At the an optimally tuned hybrid (PBE-based, with a spin-orbit correction) level, Na3Cu3P2 (space group R-3m) shows a calculated excess of the least direct gap over the band gap, by the optimally tuned hybrid of 0.25 eV. According to an optimally tuned hybrid (PBE-based, with a spin-orbit correction), Pb2HgBr6 (space group P-1) has a calculated excess of the least direct gap over the band gap, by the optimally tuned hybrid of 0.11 eV. At the an optimally tuned hybrid (PBE-based, with a spin-orbit correction) level, Ruddlesden–Popper Li2SrNb2O7 (space group I4/mmm) shows a calculated excess of the least direct gap over the band gap, by the optimally tuned hybrid of 0.46 eV. At the an optimally tuned hybrid (PBE-based, with a spin-orbit correction) level, LiInGeTe4 (space group I-4) shows a calculated excess of the least direct gap over the band gap, by the optimally tuned hybrid of 0.42 eV. According to an optimally tuned hybrid (PBE-based, with a spin-orbit correction), ScTeI (space group Pmmn) has a calculated excess of the least direct gap over the band gap, by the optimally tuned hybrid of 0.03 eV. According to an optimally tuned hybrid (PBE-based, with a spin-orbit correction), AgLuS2 (space group R-3m) has a calculated excess of the least direct gap over the band gap, by the optimally tuned hybrid of 0.40 eV. At the an optimally tuned hybrid (PBE-based, with a spin-orbit correction) level, NaSnBr3 (sodium tin bromide) (space group R3c) shows a calculated excess of the least direct gap over the band gap, by the optimally tuned hybrid of 0.02 eV. At the an optimally tuned hybrid (PBE-based, with a spin-orbit correction) level, CsZnAuCl4 (space group C2) shows a calculated excess of the least direct gap over the band gap, by the optimally tuned hybrid of 0.74 eV.